Calculated properties

[PBEsol+D3(BJ)] InCdLiSe3 (space group Cm, #8), (010) biaxial strain, ε∥ = +3%, ε⊥ = 0: calculated band gap = 0.93 eV
[DD-RSH-CAM] Be2F3I (space group Cm, #8): calculated smallest valence-to-conduction band gap at the same k-point = 8.542 eV
[PBEsol] Al4Ni2CuIr (space group R-3m, #166): second-order elastic constant C33 = 344.7 GPa, second-order elastic constant C44 = 69.52 GPa, Poisson's ratio (Hill) = 0.299, longitudinal sound velocity vl (polycrystalline) = 5.993 km s⁻¹, transverse sound velocity vt of the polycrystalline aggregate = 3.209 km s⁻¹, Debye temperature derived from elastic moduli = 460.0 K
[r2SCAN] YLa2O2 (space group I4/mmm, #139), +2.4% strain applied along the [100] axis: unit-cell parameter c = 17.83 Å, density = 4.440 g cm⁻³, mean nearest-neighbor separation = 2.692 Å, shortest Y–X distance (X in the first shell) = 4.031 Å, d_max from Y to its first coordination shell = 4.354 Å, mean transverse strain ε_trans = -0.587 %
[r2SCAN] Zr5Si4 (space group R-3m), +2.25% biaxial strain in the (0001) plane, other dimensions held: mean nearest-neighbor separation = 2.696 Å, shortest Si–X distance (X in the first shell) = 2.638 Å, d_max from Si to its first coordination shell = 2.806 Å
[PBEsol] ordered BiIn0.5Ga0.5CO (space group P3m1, #156), in the Y2InGaC2O2 lattice: Debye temperature derived from elastic moduli = 274.0 K
[PBEsol] NbVTiN3 (space group P3m1, #156), in the TiVCrN3 lattice (remark: doubtful): density of electronic states g(E) within roughly 0.2 eV on either side of the Fermi level = 0.529 states/eV per atom
[HISS+SOC] Ta5Sb (space group P-62m): density of electronic states g(E) within roughly 0.2 eV on either side of the Fermi level = 0.825 states/eV per atom
[optB86b-vdW] La2Pd4P3 (space group I-4m2): density of electronic states g(E) within roughly 0.2 eV on either side of the Fermi level = 0.216 states/eV per atom
[LDA] NaC (space group P-6m2, #187): density of electronic states g(E) within roughly 0.2 eV on either side of the Fermi level = 0.691 states/eV per atom, average Fermi velocity = 5.123 10⁵ m/s, energy relative to the I41/acd phase = 1975 meV atom⁻¹
[MACE-MPA-0 (machine-learned potential)] Ti2Rh4Ni2B (space group I4/mmm): lowest zone-centre optic mode frequency (negative when imaginary) = 87.45 cm^-1
[SevenNet-l3i5 (machine-learned potential)] Zr2PbBaO6 (space group Pmm2, #25): mean atomic volume = 15.4 Å³/atom
[PBEsol] cubic perovskite CaCsH3: ΔHf = -0.45 eV atom⁻¹
[HSE06] Ga3B3As4Bi2 (space group P3m1) (remark: doubtful: the step to a band edge, which was taken from another method's bands, may not hold here): calculated smallest valence-to-conduction band gap at the same k-point = 0.207 eV
[PBEsol] Sn2ZrHf5Ge (space group Amm2, #38), +2.4% uniaxial deformation along [010], cell otherwise fixed: density of electronic states g(E) within roughly 0.2 eV on either side of the Fermi level = 0.359 states/eV per atom, E_strain = 7.795 meV atom⁻¹, uniaxial stress (tension positive) = 4.987 GPa
[HSE06+D3] C6H12Se2 (space group P-1, #2): a-axis length = 4.575 Å, b-axis length = 9.712 Å, unit-cell parameter c = 10.85 Å, density = 1.867 g cm⁻³, mean nearest-neighbor separation = 1.185 Å